Computed values

Task: estimate the HSE06 on r²SCAN+rVV10 geometries result for TiO2 in the rutile structure with Ti partially replaced by Al and P (1 and 1, respectively, in 8 formula units) (most favorable arrangement found, P1 symmetry, no external stress) (remark: not checked against measurements).
Answer: theoretical band gap 3.99 eV

Task: estimate the DFT-LDA result for rutile TiO2 with 2 Al for Ti and 1 O vacancy in 16 formula units (lowest arrangement found, (110) film at -2% biaxial strain, space group Fmm2) (remark: not checked against measurements; the rutile cell can't hold a distortion that may lower it; for one orientation of the dopants).
Answer: theoretical band gap 1.99 eV

Task: estimate the HSE06 on r²SCAN+rVV10 geometries result for P42/nmc-phase Hf0.5Zr0.5O2 with 3.12% Y and 3.12% Gd cation substitution, compensated by vacancies on 1.56% of the O sites (stress-free, Hf15Zr15YGdO63 SQS supercell, one configuration) (remark: not checked against measurements; 4f levels left out).
Answer: theoretical band gap (counting any defect levels) 5.80 eV

Task: estimate the DFT-LDA result for TiO2 in the rutile structure with Ti partially replaced by Y and Ta (1 and 1, respectively, in 8 formula units) (lowest-energy configuration in the search, zero-stress geometry, symmetry Cm) (remark: not checked against measurements).
Answer: theoretical band gap 2.02 eV

Task: estimate the HSE06 on r²SCAN+rVV10 geometries result for polar orthorhombic (Pca21) ZrO2 with Y on 6.25% of the cation sites and compensating vacancies on 1.56% of the O sites ((001) epitaxial film, biaxial strain of -2%, alloy modelled by one Zr30Y2O63 SQS, spatially uniform switching by oxygen transit through the metal planes, via Pbcm).
Answer: theoretical band gap (at the transition state) 4.44 eV

Task: estimate the HSE06 on r²SCAN+rVV10 geometries result for polar orthorhombic (Pca21) HfO2 with Ca on 3.12% of the cation sites and compensating vacancies on 1.56% of the O sites ((001) film at -1% biaxial strain, one quasi-random Hf31CaO63 cell, lowest unconstrained path found for polarization reversal in 32 formula units).
Answer: theoretical band gap (at the transition state) 5.33 eV

Task: estimate the HSE06 on r²SCAN+rVV10 geometries result for perovskite SrTiO3 with 1 Zn_Ti and 2 Ta_Ti substitutions in 4 formula units (most favorable arrangement found, P1 symmetry, no external stress) (remark: not checked against measurements).
Answer: theoretical band gap 2.91 eV

Q: What does r2SCAN meta-GGA give for layered hexagonal (held flat) GaN with In on 41.7% of the cation sites (stress-free, one quasi-random Ga28In20N48 cell) (remark: the same calculation in HSE06 missed its lab check)?
A: The theoretical band gap (counting any defect levels) is 1.02 eV.

Task: estimate the HSE06 hybrid DFT result for wurtzite Al0.83Sc0.17N with 16.7% Lu on the cation sublattice (stress-free, Al32Sc8Lu8N48 SQS supercell, one configuration) (remark: this method missed its lab check).
Answer: theoretical band gap (counting any defect levels) 4.54 eV

Q: What does r²SCAN+rVV10 give for polar o-Hf0.5Zr0.5O2 co-doped on the cation sublattice with Y (6.25%) and Ta (6.25%) ((001) film, ε_xx = ε_yy = -2%, single SQS cell (Hf14Zr14Y2Ta2O64)) (remark: not checked against measurements)?
A: The theoretical band gap (counting any defect levels) is 4.20 eV.

Task: estimate the r²SCAN+rVV10 result for monoclinic HfO2, space group P21/c, doped with erbium (6.25% of cation sites) and containing 1.56% compensating oxygen vacancies (stress-free, Hf30Er2O63 SQS supercell, one configuration) (remark: not checked against measurements; 4f levels left out).
Answer: theoretical band gap (counting any defect levels) 4.20 eV

Q: What does HSE06 on r²SCAN+rVV10 geometries give for t-HfO2:Sc (P42/nmc) with 6.25% Sc on the cation sublattice and 1.56% charge-compensating V_O on the O sublattice (+1% biaxial strain relative to the polar phase's (111) plane, lowest-energy orientation for this phase, one Hf30Sc2O63 SQS cell) (remark: not checked against measurements; the tetragonal cell is distorted, and is tetragonal only on average)?
A: The theoretical band gap (counting any defect levels) is 6.06 eV.

Task: estimate the HSE06 on r²SCAN+rVV10 geometries result for CdZrO3 (No. 161).
Answer: theoretical band gap 4.23 eV

Q: What does DFT-LDA give for anatase-type SnO2 (I41/amd) (remark: this method missed its lab check)?
A: The theoretical band gap is 1.76 eV.
As measured, SnO2 (tetragonal) has a band gap of 3.6 eV (bulk value).

Q: What does DFT-LDA give for t-Hf0.5Zr0.5O2:La (P42/nmc) with 12.5% La on the cation sublattice and 3.12% charge-compensating V_O on the O sublattice (+2% biaxial strain relative to the polar phase's (001) plane, lowest-energy orientation for this phase, one Hf14Zr14La4O62 SQS cell) (remark: not checked against measurements; the tetragonal cell is distorted, and is tetragonal only on average)?
A: The theoretical band gap (counting any defect levels) is 3.76 eV.

Task: estimate the r²SCAN+rVV10 result for wurtzite GaN with 33.3% Y on the cation sublattice ((0001) film, ε_xx = ε_yy = 0%, single SQS cell (Ga32Y16N48)) (remark: the same calculation in HSE06 missed its lab check).
Answer: theoretical band gap (counting any defect levels) 2.26 eV

Task: estimate the DD-PBE0 on r²SCAN+rVV10 geometries result for the Ruddlesden-Popper form of Sr3Hf2O7 (C2/c phase, (001) film, biaxial strain of -2%) (remark: not checked against measurements).
Answer: theoretical band gap 6.51 eV

Q: What does DFT-LDA give for a 4-layer stack of InSe in AbbA CaaC AbbA BaaB stacking (stacking notation starts at the bottom, capitals mark anions) (remark: not checked against measurements)?
A: The theoretical band gap is 0.69 eV.

Task: estimate the DFT (PBEsol) result for polar orthorhombic (Pca21) ZrO2 with Ca on 3.12% of the cation sites and compensating vacancies on 1.56% of the O sites (clamped to the polar phase's (111) plane at -3% biaxial strain, in its own lowest orientation, one quasi-random Zr31CaO63 cell) (remark: not checked against measurements).
Answer: theoretical band gap (counting any defect levels) 3.55 eV

Task: estimate the HSE06 on r²SCAN+rVV10 geometries result for polar orthorhombic (Pca21) ZrO2 with Sr on 3.12% of the cation sites and compensating vacancies on 1.56% of the O sites ((111) epitaxial film, +3% biaxial strain, alloy modeled by one Zr31SrO63 SQS, polarization reversal of 32 formula units along the lowest path found without constraints).
Answer: theoretical band gap (at the transition state) 5.26 eV

Q: What does HSE06 on r²SCAN+rVV10 geometries give for non-polar orthorhombic (Pbcn) HfO2 with Ce on 6.25% of the cation sites, with the dopants filling adjacent cation planes in turn, normal to the polar phase's b axis (stress-free, Hf30Ce2O64 cell) (remark: not checked against measurements)?
A: The theoretical band gap (counting any defect levels) is 4.26 eV.

Q: What does HSE06 on r²SCAN+rVV10 geometries give for polar orthorhombic (Pca21) Hf0.5Zr0.5O2 with Gd on 6.25% of the cation sites, Sc on 6.25% of the cation sites and compensating vacancies on 3.12% of the O sites (stress-free, one quasi-random Hf14Zr14Gd2Sc2O62 cell, uniform polarization reversal with oxygen crossing the cation planes, through Pbcm) (remark: the polar phase is strongly distorted; 4f levels left out)?
A: The theoretical band gap (at the transition state) is 5.08 eV.

Q: What does HSE06 on r²SCAN+rVV10 geometries give for tetragonal Hf0.5Zr0.5O2:Sn (P42/nmc, Sn at 6.25% of cations) (0% biaxial strain relative to the polar phase's (001) plane, lowest-energy orientation for this phase, one Hf15Zr15Sn2O64 SQS cell) (remark: not checked against measurements)?
A: The theoretical band gap (counting any defect levels) is 5.81 eV.

Task: estimate the DFT (PBEsol) result for ZB Zn0.67Mg0.33O containing germanium dopants on 2.08% of cation sites and compensating cation vacancies at a site fraction of 2.08% (stress-free, Zn30Mg16GeO48 SQS supercell, one configuration) (remark: the same calculation in HSE06 missed its lab check).
Answer: theoretical band gap (counting any defect levels) 1.03 eV